Calculated properties

(0001)-oriented CaCu2S2 surface in #164
functional: r2SCAN meta-GGA
γ_surf: 0.43 J m-2

(0001)-oriented Mg3Nb6O11 surface in #164
functional: r2SCAN meta-GGA
remark: may be polar
γ_surf: 1.65 J m-2

(102)-oriented Er2Au surface in #62
functional: r2SCAN meta-GGA
γ_surf: 1.30 J m-2

(211)-oriented Ca2Rh3Si5 surface in #72
functional: r2SCAN meta-GGA
remark: perhaps lowered by a distortion
γ_surf: 1.29 J m-2

(101)-oriented Hg2CdTe3 surface in #9
functional: r²SCAN+rVV10
γ_surf: 0.30 J m-2

(10-17)-oriented Bi3SbTe6 surface in #160
functional: r2SCAN meta-GGA
remark: may be polar
γ_surf: 0.34 J m-2

(11-20)-oriented La2MgAl3 surface in #166
functional: r²SCAN+rVV10
γ_surf: 1.28 J m-2

(011)-oriented TaSi15B8P8 surface in #5
functional: r2SCAN meta-GGA
remark: may be polar
γ_surf: 1.67 J m-2

(0001)-oriented SnSb2Te4 surface in #160
functional: r²SCAN+rVV10
γ_surf: 0.17 J m-2

Ca2Pd3Cu in R-3m, (01-15) surface
functional: r²SCAN+rVV10
γ_surf: 1.39 J m-2

(11-22)-oriented BaNiTeO6 surface in #149, non-spin-polarized
functional: r²SCAN+U
γ_surf: 1.07 J m-2

(111)-oriented Sc5Rh2Al4 surface in #55
functional: r2SCAN meta-GGA
γ_surf: 1.64 J m-2

(010)-oriented CsSCN surface in #62
functional: r²SCAN+rVV10
γ_surf: 0.19 J m-2

(131)-oriented Sc5In surface in #65
functional: r2SCAN meta-GGA
γ_surf: 1.21 J m-2

In5As3S3 in Pmm2, (110) surface
functional: r²SCAN+rVV10
γ_surf: 0.69 J m-2

(312)-oriented Cu2MgIn2S5 surface in #8
functional: r²SCAN+rVV10
γ_surf: 0.69 J m-2

(0001)-oriented La4S2Cl3 surface in #164
functional: r²SCAN+rVV10
γ_surf: 0.11 J m-2

RhGe15Te8Se8 in P1, (001) surface
functional: r2SCAN meta-GGA
remark: may be polar
γ_surf: 0.25 J m-2

(10-14)-oriented ZrTaC2 surface in #166
functional: r2SCAN meta-GGA
γ_surf: 1.67 J m-2

Y2NiGaSi5 in Amm2, (111) surface, no spin
functional: r2SCAN meta-GGA
γ_surf: 1.20 J m-2

(010)-oriented MgZn2Te3 surface in #9
functional: r²SCAN+rVV10
γ_surf: 0.44 J m-2

(111)-oriented spinel MnRh2O4 surface
functional: r²SCAN+U
remark: may be polar
γ_surf: 1.64 J m-2

(120)-oriented Ti3P-type La3Ge surface in #86
functional: r2SCAN meta-GGA
γ_surf: 0.80 J m-2

Cs3Bi7Se12 in Cm, (010) surface
functional: r2SCAN meta-GGA
γ_surf: 0.40 J m-2